formula & symmetry & method & result \\
\hline
InV4Hf & F-43m, No. 216 & DFT-r2SCAN & average Bader volume per Hf atom 16.3 Å³; average Bader volume per V atom 15.1 Å³; average Bader volume per In atom 21.9 Å³ \\
Np2LaTl3Te6 & C2/m, No. 12 & r2SCAN+rVV10 shifted to the HSE06 gap & refractive index n for 589 nm light polarised normal to (001) 3.24; refractive index na at 589 nm 3.96; nb(589 nm) 3.99 \\
Pt4SrSi4 & I4/m, No. 87 & DFT-r2SCAN & Fermi-level density of states g(EF) in the presence of SOC 0.19 per eV per atom \\
AlCaFrF6 & Imma, No. 74 & DFT-r2SCAN & energy separation between the two highest valence bands 0.00 eV \\
Ir2CoY8 & C2/m, No. 12 & DFT-r2SCAN & theoretical bandgap energy 0.00 eV \\
Pd2Ag6Au3 & P-1 & DFT-r2SCAN & mean atomic volume 16.8 A^3/atom \\
MgLiRbS2 & I-4m2, No. 119 & r2SCAN shifted to the HSE06 gap & direct optical absorption onset E_onset at 1 μm⁻¹ 4.44 eV; theoretical absorption edge offset above Eg 0.21 eV; direct optical absorption onset E_onset at 10 μm⁻¹ 5.35 eV; absorption coefficient at 589 nm from direct transitions 0.00 per μm; photovoltaic efficiency limit of a 0.5 μm film from direct optical transitions 0.0 % \\
Ga4InAu3La2 & P-4m2, No. 115 & DFT-r2SCAN & average interband ε₂ between 800 and 2500 nm 26 \\
Au3AgBa2 & Fmmm, No. 69 & DFT-r2SCAN & EFG tensor eigenvalue Vzz for Ag 11.4 ×10²¹ V/m²; asymmetry parameter η of the Ag EFG tensor 0.01 \\
Fe2Rh5Ir2 & P-1 & DFT-r2SCAN & mean atomic volume 13.6 A^3/atom \\
IrNiZr & P6_3/mmc, No. 194 & DFT-r2SCAN & zirconium 4d density of states at the Fermi energy per eV per zirconium atom 0.34; nickel 3d density of states at the Fermi energy per eV per nickel atom 0.47; iridium 5d density of states at the Fermi energy per eV per iridium atom 0.50 \\
SnP15 & P-1, No. 2 & r2SCAN+rVV10 & EFG tensor eigenvalue Vzz for Sn -10.0 ×10²¹ V/m²; asymmetry parameter η of the Sn EFG tensor 0.46 \\
Ir2MgPa2 & P4/mbm, No. 127 & DFT-r2SCAN & n(Pa 6d) per atom summed over filled states 3.4; DOS-weighted average of E − EF over occupied Pa 6d states -2.89 eV; n(Pa 5f) per atom summed over filled states 1.6; DOS-weighted average of E − EF over occupied Pa 5f states -1.59 eV; n(Ir 5d) per atom summed over filled states 7.8; DOS-weighted average of E − EF over occupied Ir 5d states -3.25 eV \\
Cu2BaSb2 & P4/nmm, No. 129 & DFT-r2SCAN & nearest-neighbour bond length d(Cu–Sb) 2.66 Å; nearest-neighbour bond length d(Ba–Cu) 3.47 Å \\
Ta4GeP & P4/mcc, No. 124 & DFT-r2SCAN & bulk modulus K 225 GPa \\
CoGd6Te2 & P-62m, No. 189 & r2SCAN+rVV10 & saturation magnetisation μ_0M_s 2.24 T; spin polarization at the Fermi level -8 % \\
Ba4N2Cl & R-3m, No. 166 & r2SCAN+rVV10 & mean atomic volume 30.5 A^3/atom \\
RhCo2W & Cmcm, No. 63 & DFT-r2SCAN & EFG tensor eigenvalue Vzz for Rh -2.19 ×10²¹ V/m²; asymmetry parameter η of the Rh EFG tensor 0.53 \\
Sc2AuAl & P4/mmm & DFT-r2SCAN & ρ × λ (worst axis) 19.5 ×10⁻¹⁶ Ω m² \\
Sn2Au2PtGe2 & C2/m, No. 12 & DFT-r2SCAN & nearest-neighbour bond length d(Pt–Ge) 2.52 Å; nearest-neighbour bond length d(Au–Ge) 2.60 Å; nearest-neighbour bond length d(Pt–Sn) 2.70 Å \\
MnSrTl2Cl6 & R-3, No. 148 & r2SCAN+U+rVV10 & mean Bader charge on thallium atoms 0.77 e; mean Bader charge on strontium atoms 1.62 e; mean Bader charge on manganese atoms 1.47 e; mean Bader charge on chlorine atoms -0.77 e \\
RhGeTe4 & C2/m, No. 12 & r2SCAN+rVV10 & elastic constant C11 63.0 GPa; elastic constant C12 46.5 GPa; elastic constant C13 42.3 GPa; elastic constant C22 113 GPa; elastic constant C23 33.4 GPa; elastic constant C33 118 GPa \\
CrRh5Pt2 & I4/mmm & DFT-r2SCAN & volume dependence of the magnetic moment, ∂ln m/∂ln V 2.82; bulk modulus of elasticity 252 GPa \\
Mo14WV & Cmmm, No. 65 & DFT-r2SCAN & absorption cross section per unit volume of a small sphere in water from 400 to 700 nm 9.2 μm²/μm³; absorption cross section per unit volume of a small sphere in water from 700 to 1350 nm 4.3 μm²/μm³ \\
W2YLaC3 & Cm, No. 8 & DFT-r2SCAN & absorptive part of the interband relative permittivity at 3 eV 10; absorptive part of the interband relative permittivity at 5 eV 8.8 \\
PtKGe2 & Cmcm, No. 63 & DFT-r2SCAN & free-carrier plasma energy without interband screening 4.08 eV; lowest principal unscreened plasma frequency 2.59 eV; lowest plasmon energy 13.05 eV; plasmonic figure of merit −ε′/ε″ at 633 nm 0.06; solar energy absorption of an opaque layer 51 %; luminous transmittance of a 10 nm thick film 38 % \\
RhFe4Ta & F-43m, No. 216 & DFT-r2SCAN & Fermi-level density of states g(EF) in the presence of SOC 1.07 per eV per atom; cohesive energy Ec including the spin-orbit interaction 5.31 eV/atom \\
MoNbB & Cmcm, No. 63 & DFT-r2SCAN & niobium 4d density of states at the Fermi energy per eV per niobium atom 0.49; molybdenum 4d density of states at the Fermi energy per eV per molybdenum atom 0.48; boron 2p density of states at the Fermi energy per eV per boron atom 0.085 \\
Mo2CoIr & Pmm2 & DFT-r2SCAN & plasma frequency 4.74 eV; Fermi velocity vF (rms) 3.97 ×10⁵ m/s; ρ0 × λ 9.44 ×10⁻¹⁶ Ω m²; minimum plasma frequency 4.07 eV; maximum plasma energy ħω_p 5.12 eV; resistivity scaling figure of merit ρλ for the best axis 8.11 ×10⁻¹⁶ Ω m² \\
CrCoRbF6 & C2/m, No. 12 & DFT-HSE06 & magnitude of the largest Co magnetic moment within atomic spheres 2.64 μ_B; magnitude of the largest Cr magnetic moment within atomic spheres 2.41 μ_B \\
PtPd3Ba4 & Pmm2, No. 25 & DFT-r2SCAN & solar energy absorption of an opaque layer 54 %; luminous transmittance of a 10 nm thick film 37 %; hyperbolic window width 0.00 eV; average interband ε₂ between 800 and 2500 nm 22 \\
Ga2RhNi5 & Pbam, No. 55 & DFT-r2SCAN & EFG tensor eigenvalue Vzz for Rh -6.59 ×10²¹ V/m²; asymmetry parameter η of the Rh EFG tensor 0.33; EFG tensor eigenvalue Vzz for Ga 1.78 ×10²¹ V/m²; asymmetry parameter η of the Ga EFG tensor 0.44; magnitude of CQ(Ga) 7.37 MHz; frequency of the uppermost Ga NQR line 3.80 MHz \\